amorphous Ga-Zn oxide (Ga:Zn = 2:1), Ga atom (bonded to 5 O; 2.52 Å from the defect) at an O vacancy (charge +2; the missing O was bonded to 2 Ga and 1 Zn; nearest metals Zn at 2.4 Å, Ga at 2.5 Å, Ga at 2.8 Å, Ga at 2.9 Å and Zn at 3.3 Å)
functional: r²SCAN
remark: such values missed their lab check; a learned potential made the glass
C_Q(⁷¹Ga): 24.5 MHz
η_Q: 0.52

amorphous In-Ga oxide (In:Ga = 1:2), Ga atom (bonded to 4 O; 3.25 Å from the defect) at an O vacancy holding one H (charge +1; as H on metal; the missing O was bonded to 3 Ga; nearest metals Ga at 1.9 Å, Ga at 2.3 Å, Ga at 2.7 Å, Ga at 2.9 Å and Ga at 2.9 Å)
functional: HSE06 on r2SCAN geometries
remark: such values missed their lab check; a learned potential made the glass
C_Q(⁷¹Ga): -17.9 MHz

Ga2O3 in the amorphous phase, Ga atom (bonded to 4 O; 3.71 Å from the defect) at an O vacancy with one H 3.0 Å away (charge -1; as H on metal; the missing O was bonded to 3 Ga; the metals nearest to the vacant site are Ga at 1.5 Å, Ga at 1.8 Å, Ga at 2.3 Å, Ga at 3.2 Å and Ga at 3.5 Å)
functional: LAK on r2SCAN geometries
remark: such values missed their lab check; a learned potential made the glass; metals trap two of the electrons
C_Q(⁷¹Ga): -11.5 MHz

amorphous phase of In-Ga-Zn-O with 1:4:1 cation stoichiometry, Ga atom (bonded to 5 O; 2.72 Å from the defect) at interstitial H (charge +1; as a hydroxyl; nearest metals Ga at 2.2 Å, Zn at 2.4 Å, Ga at 2.7 Å, In at 2.8 Å and In at 2.9 Å)
functional: r²SCAN
remark: such values missed their lab check; a learned potential made the glass
C_Q(⁷¹Ga): 15.9 MHz
η_Q: 0.82

a-In-Ga-O (cation ratio In:Ga = 1:5), Ga atom (bonded to 5 O at 1.87 to 2.20 Å), non-defective cell, melt-quench realization 8
functional: HSE06 on r2SCAN geometries
remark: such values missed their lab check; a learned potential made the glass
C_Q(⁷¹Ga): -14.4 MHz

a-Ga-Zn-O (cation ratio Ga:Zn = 5:1), Ga atom (bonded to 5 O; to 4 O without the defect; 3.62 Å from the defect) at an O vacancy holding one H (charge +1; as H on metal; the missing O was bonded to 3 Ga; nearest metals Ga at 1.7 Å, Ga at 1.8 Å, Ga at 2.6 Å, Ga at 3.3 Å and Ga at 3.4 Å)
functional: r²SCAN
remark: such values missed their lab check; a learned potential made the glass; includes a lasting rearrangement of the glass
C_Q(⁷¹Ga): -20.7 MHz
η_Q: 0.82

amorphous phase of In-Ga-Zn-O with 3:2:1 cation stoichiometry, Ga atom (bonded to 5 O; 3.89 Å from the defect) at an O vacancy holding one H (charge -1; as H on metal; the missing O was bonded to 1 In, 1 Ga and 1 Zn; nearest metals In at 1.9 Å, Ga at 2.0 Å, Zn at 2.4 Å, In at 2.5 Å and Ga at 3.0 Å)
functional: r²SCAN
remark: such values missed their lab check; a learned potential made the glass; it may ionize in a larger cell; metals trap two of the electrons, and in HSE06 such forms are almost never as stable as charge +1; includes a lasting rearrangement of the glass
C_Q(⁷¹Ga): -22.2 MHz
η_Q: 0.31

a-Ga-Zn-O (cation ratio Ga:Zn = 1:1), Ga atom (bonded to 5 O; 3.16 Å from the defect) at interstitial H (charge -1; as H on metal; nearest metals Zn at 1.6 Å, Zn at 1.7 Å, Ga at 3.2 Å, Ga at 3.2 Å and Ga at 3.5 Å)
functional: r²SCAN
remark: such values missed their lab check; a learned potential made the glass; usually not the lowest form at this charge; includes a lasting rearrangement of the glass
C_Q(⁷¹Ga): 20.9 MHz
η_Q: 0.66